Computed values

revTPSS predicts that a 2D form of PbS has a hole mass (harmonic mean over directions) of 0.175 m_e.

PBEsol predicts that the (001) surface of rock-salt ScN (Fm-3m) (9.0 Å film) has a work function of 3.6 eV.

PET-OMat-S+D3(BJ) (machine-learned potential) predicts that In substituting for Zn (next to 4 S) in MgZn3S3Se (R3m) (1 in 12) has a substitution energy of 1.1 eV.

LDA gives Ag3Cu3Sn2 (#25) (-0.75% biaxial strain in the (100) plane, indexed on the ordered cell) a lattice constant a of 4.482 Å, a lattice constant b of 5.672 Å and a lattice constant c of 4.853 Å.